Computed values

With RPBE + transition-state theory with r2SCAN vibrations, we obtain for the Mo vacancy in C11b-MoSi2(112) (Si termination) (lowest-energy displacement pattern found for the top atoms in the termination's own unit cell) (remark: the same calculation in r2SCAN missed its lab check on pure metals' adatoms; its lowest form is Si vacancy plus Mo vacancy plus Si adatom; a lower path may exist; a lower form of the defect may exist; may depend on the cell's size; this form of the face wouldn't be stable in equilibrium; may not be converged with the cell's size) a log10 surface mass diffusivity δD [cm³/s], stoichiometric crystal, across [11-1], 100 °C of -76.5, a log10 surface mass diffusivity δD [cm³/s], stoichiometric crystal, across [11-1], 300 °C of -52.3 and a log10 surface mass diffusivity δD [cm³/s], stoichiometric crystal, across [11-1], 400 °C of -45.6.
Calculations on the Si-site vacancy at the Si/W-terminated (110) facet of WSi2 (C11b) (bulk-truncated surface) with r2SCAN + transition-state theory with r2SCAN vibrations (remark: this method missed its lab check on pure metals' adatoms; this ideal face wouldn't be stable in equilibrium; may not be converged with the cell's size) yield a log10 of the surface mass-transport diffusivity δD (cm³/s) at 100 °C along [-110], stoichiometric crystal of -38.5, a log10 of the surface mass-transport diffusivity δD (cm³/s) at 300 °C along [-110], stoichiometric crystal of -28.7 and a log10 of the surface mass-transport diffusivity δD (cm³/s) at 400 °C along [-110], stoichiometric crystal of -25.9.